| Crystal | Space group | System | Theory | Result |
|---|---|---|---|---|
| Fe₂Co₂PtNi | P4mm, no. 99 | +2.4% biaxial strain in the (001) plane | GGA-PBE | density of states within about 0.2 eV of the Fermi level 0.709 states/eV per atom; spin polarisation near the Fermi level -60.39 %; largest spin moment on one atom 2.814 μB; energy relative to the unstrained cell 6.689 meV/atom; mean in-plane stress, positive in tension 3.858 GPa |
| SnSSe | R3m | - | rVV10 | density of states within about 0.2 eV of the Fermi level 0.334 states/eV per atom; mean Fermi velocity 5.659 10⁵ m/s |